First-principles data

DFT-PBEsol run on ordered Ge₀.₅Si₀.₅O₂ [#173] finished: lattice constant a = 5.077 Å, unit cell dimension c = 8.902 Å, density ρ = 2.753 g/cm3, average nearest-neighbor distance ⟨d_NN⟩ = 1.637 Å
DFT-PBE run on SmCoCu4Sn [Pnma] finished: formation energy from the elements = -0.19 eV per atom
DFT-PBE run on VCr₃N₄ [#47] (remark: not the ground state; doubtful) finished: calculated bandgap = 0.00 eV
PBE+U run on Ba₂TiSnO₆ [#123], external pressure of 16 GPa finished: harmonic average of the effective mass of holes over crystal directions = 1.028 mₑ
DFT-PBEsol run on MoSi₂C₃ [#156] finished: lattice constant a = 3.087 Å, unit cell dimension c = 16.16 Å, density ρ = 4.684 g/cm3, average nearest-neighbor distance ⟨d_NN⟩ = 1.911 Å, shortest Si–neighbor distance in the first coordination shell = 1.865 Å, maximum first-shell Si–neighbour separation r_max = 1.953 Å
DFT-PBE run on ordered CdSe₀.₅Te₀.₅ [#156] finished: lowest optical-branch frequency at the BZ center (negative for an imaginary mode) = 30.73 cm^-1
revPBE run on NaAgCl₂ [#123] finished: calculated E_g (direct) = 3.226 eV
DFT-PBEsol run on MgSO4 [Cmcm], -1% biaxial strain in the (001) plane (remark: doubtful) finished: harmonic average of the effective mass of holes over crystal directions = 2.034 mₑ
PBE+D3 run on rock-salt ZnS [Fm-3m] finished: N(E) within ~0.2 eV of E_F = 0.110 states/eV per atom, energy per atom referenced to form 1 in space group P63mc = 280.9 meV atom⁻¹
WC run on ScMn₂AlC [#123], NSP calculation finished: N(E) within ~0.4 eV of E_F = 1.011 states/eV per atom
DFT-PBEsol run on Mg₂Cu₂SiGeO₈ [#44], (100)-plane biaxial strain: +2.4% finished: maximum first-shell Si–neighbour separation r_max = 1.685 Å, strain perpendicular to the (100) plane = -1.873 %
PW91 run on CdMnTe₂ [#65] finished: maximum site-projected spin moment = 4.287 Bohr magnetons
MACE-MPA-0 (machine-learned potential) run on LiLaIn6 [P4/mmm], +3% uniaxial strain along [110], other dimensions held finished: energy difference ΔE with respect to the unstrained lattice = 4.028 meV atom⁻¹, axial stress under uniaxial loading (tensile positive) = 1.625 GPa
DFT (LDA) run on ZrTaCSi [#160] (remark: doubtful: it includes the strain energy of another functional's geometry) finished: formation energy from the elements = -0.60 eV per atom
DFT-PBEsol run on ordered Ga₀.₇₅In₀.₂₅N [#156] finished: V/N = 12.4 Å^3/atom
DFT-PBEsol run on BeSeO₄ [#82] finished: ε(0) = 4.9
DFT-r2SCAN run on Ge [#206] finished: N(E) within ~0.2 eV of E_F = 0.151 states/eV per atom
PET-MAD-S 1.6 (machine-learned potential) run on CdIn₂Se₄ [#121] finished: V/N = 29.1 Å^3/atom
r2SCAN+D3(BJ) run on HfPtS4 [P2/m] finished: effective mass of electrons = 0.44 mₑ
HSE06@PBE run on Cd₂SnGeO₆ [#146], biaxially strained by +2.4% in the (0001) plane, cell otherwise fixed finished: calculated E_g (direct) = 2.311 eV
DFT-PBEsol run on BaZrSe₃ [#194], using the BaZrS₃ cell parameters finished: average nearest-neighbor distance ⟨d_NN⟩ = 2.777 Å, mean Se-site bond distance (CN = 2) = 2.625 Å
DFT-PBEsol run on CeSb [Fm-3m] finished: lattice constant a = 6.256 Å, density ρ = 7.104 g/cm3, average nearest-neighbor distance ⟨d_NN⟩ = 3.128 Å, shortest Ce–neighbor distance in the first coordination shell = 3.128 Å, maximum first-shell Ce–neighbour separation r_max = 3.128 Å; vs experiment: a = 6.4 Å (NaCl type (B1))
MACE-MPA-0 (machine-learned potential) run on Sc₂Ru₃Ni₃C₂ [#115], (001)-plane biaxial strain: -2% finished: V/N = 12.3 Å^3/atom
PBE0@PBE run on ordered AlP₀.₅As₀.₅ [#160], (11-20)-plane biaxial strain: -1.2% finished: calculated E_g (direct) = 3.577 eV
DFT (LDA) run on TaWS₄ [#164] (remark: doubtful: it includes the strain energy of another functional's geometry) finished: formation energy from the elements = -1.28 eV per atom
PBE0 run on ZnSe [#186], using the MnSe cell parameters finished: calculated bandgap = 2.50 eV; vs experiment: unstrained ZnSe (wurtzite, P63mc): band gap = 2.79 eV (0 K)
DFT-r2SCAN run on ordered W₀.₂₅Mo₀.₇₅S₂ [#44] finished: harmonic average of the effective mass of holes over crystal directions = 0.663 mₑ
GFN1-xTB (tight binding) run on ordered Sn₀.₂₅Si₀.₂₅Ge₀.₅ [#122], +2% axial strain in the [001] direction finished: energy difference ΔE with respect to the unstrained lattice = 2.030 meV atom⁻¹, axial stress under uniaxial loading (tensile positive) = 1.318 GPa
DFT-PBE run on Ni₃ZnSi [#221] finished: density ρ = 6.077 g/cm3, average nearest-neighbor distance ⟨d_NN⟩ = 2.269 Å, lattice constant a = 4.192 Å, mean Si-site bond distance (CN = 6) = 2.096 Å
DFT-r2SCAN run on Gd₂SeP [#166], biaxially strained by +1.5% in the (0001) plane, cell otherwise fixed (remark: doubtful) finished: N(E) within ~0.2 eV of E_F = 0.376 states/eV per atom
r2SCAN+rVV10 run on W2Mo2SSe7 [Pm], +4.5% biaxial strain in the (001) plane finished: effective mass of electrons = 0.52 mₑ
DFT-PBE run on K₂TaNbO₆ [#160] (remark: doubtful: it includes the strain energy of another functional's geometry) finished: formation energy from the elements = -2.61 eV per atom